According to r2SCAN+rVV10//rev-vdW-DF2, the reaction Al(Me-amd)I* → Al(Me-amd)* + I* on Al/Cu-terminated θ-CuAl2(101) (Me-amd: N,N'-dimethylacetamidinate) (remark: the same calculation in rev-vdW-DF2 missed its lab check) has an activation barrier from the adsorbed reactant of 0.21 eV. According to r2SCAN, boron-vacancy-assisted migration of boron-site germanium in c-BAs (path: the lowest for long-range travel, charge -2) (remark: not checked against measurements) has a migration barrier of 3.82 eV, a migration volume (positive if pressure raises the barrier) of 3.0 Å³, a slope of the migration barrier with tensile biaxial strain in the (001) plane (minimum over orientations) of -114 meV/%, a slope of the migration barrier with tensile biaxial strain in the (001) plane (maximum over orientations) of 62 meV/%, a slope of the migration barrier with tensile strain under uniaxial stress along [110] (minimum over orientations) of -65 meV/% and a slope of the migration barrier with tensile strain under uniaxial stress along [110] (maximum over orientations) of 53 meV/%. According to HISS, a missing antimony atom (v_Sb) in GaSb (total spin moment of 1 μB in the 0 charge state and 0 μB in the -1 charge state) (remark: one charge is never the lowest (negative U); the same atoms are lower as another defect; such values missed their lab check) has a relaxation energy (charge -1, from the geometry of charge 0) of 0.43 eV. According to HSE06, a fluorine–titanium defect pair (F_O–Ti_Hf) in HfZrO4 (Pc, No. 7) (polar orthorhombic phase, Hf and Zr in alternate (001) planes, charge +2, spin 1/2, on the O site with 1 Hf and 2 Zr at a mean 2.11 Å, about C1 symmetry, nucleus: O with 1 Ti at 1.88 Å, 1 Zr at 2.28 Å and 1 Hf at 2.53 Å, 2.22 Å from the atom with the most spin) has an isotropic ¹⁷O hyperfine coupling a of -51.7 MHz, an axial ¹⁷O hyperfine coupling b (A∥ = a + 2b) of -63.6 MHz, a quadrupole coupling eQVzz/h of ¹⁷O of -5.62 MHz, a field-gradient asymmetry η of 0.53, a net spin on the atom (in its Voronoi cell) of 0.400 electrons and a net s spin on the atom (in its PAW sphere) of 0.009 electrons. According to r2SCAN+rVV10, the band of the antisymmetric B-H stretch of BH2 bonded to two Ge (one mode per cell) at the reacting site after the step B2H6(g) → BH3* + BH3(g) (at two bonded surface atoms (bare Ge and bare Ge)) on Si(110) covered with hydrogen except at the reacting site (1.3 nm² surface cell) (remark: the product may have lower forms) has a harmonic wavenumber of 2658 cm-1, an anharmonic wavenumber (Morse estimate) of 2556 cm-1 and a harmonic wavenumber with D in place of H of 1992 cm-1. At the PBEsol level, an SnS-type monolayer of SiS (in a form with the polar displacement turned along the zigzag axis, on the polar form's lattice) (remark: not checked against measurements; the gap closes away from the polar form, so it's sensitive to the k-mesh; the gap closes, so it's sensitive to the k-mesh) shows an energy relative to the polar form of 944.43 meV per 4-atom cell. According to LDA on r2SCAN+rVV10 geometries, a ferroelectric Pca2_1 ZrO2(001) film sandwiched between Ta(110) electrodes under short-circuit conditions (body-centred cubic Ta strained onto a film of 8 cation planes, atomically abrupt contacts, single-domain state, zero of polarisation at cubic fluorite) (remark: not checked against measurements) has an out-of-plane electric field in the film (negative if it opposes the polarization) of 2.4 MV/cm. According to RPBE ΔSCF on r2SCAN+rVV10 geometries, a C atom (bonded to 3 H and N, and to W of the surface) of intact adsorbed Ta(NMe2)5 on pristine W(110) (coverage 0.88 × 10¹⁴ cm⁻²) (remark: not checked against measurements; partly dissociated, with a bond stretched by over 18%; at best metastable, as a reacted form is lower) has a core-level C 1s binding-energy shift (relative to C bonded to 3 H and N in gaseous Ta(NMe2)5, after adding the adsorbate-free surface's work function) of -0.63 eV. At the rev-vdW-DF2 level, an ordered monolayer of the phosphonic acid C10H6F17O3P (R-PO(OH)2 → RPO3* + H2, R = 1H,1H,2H,2H-perfluorodecyl) on pristine Co(0001) (2.72 × 10¹⁴ molecules/cm², 1 per cell) (remark: this kind of calculation missed its lab check; such tilts were far too large) shows a tilt of the tails from the surface normal of 47 degrees. At the r2SCAN level, a single nitrogen vacancy near the interface of fully strained Al0.5Ga0.5N on (0001)-oriented GaN (3.6 Å into the GaN from interface 2, the N face, (000-1), of GaN against Al0.5Ga0.5N, at a site bonded to 4 Ga, Fermi level at the VBM of GaN, against N2 molecules) (remark: one site in one model; not checked against measurements) shows a formation energy (charge +3) of 2.01 eV, a formation energy (charge +2) of 1.95 eV, a formation energy (charge +1) of 1.84 eV, a formation energy (charge 0) of 4.28 eV and a formation energy (charge -1) of 6.88 eV. According to PW6B95-D3(BJ)//ωB97X-D3(BJ), the gas-phase addition Rh(Me-amd)(CO)2 + CH3CH2I = Rh(Me-amd)(C2H5)I(CO)2 (Me-amd: N,N'-dimethylacetamidinate) (remark: the same calculation in ωB97M-V missed its lab check on activation energies; backside and radical paths weren't searched) has an activation enthalpy at 298 K (from separated reactants, singlet path) of 148.2 kJ/mol. At the r2SCAN+rVV10 level, the reaction CH3* + H* → CH4(g) (recombinative desorption) at facing atoms of two dimer rows (Ge-CH3 and Sn-H) on Ge(001)-(2×1), bare except at the reaction site (2.56 nm² supercell) shows a zero-point correction to the activation barrier of -0.05 eV and a zero-point correction to the reaction energy (to the separated products) of 0.04 eV.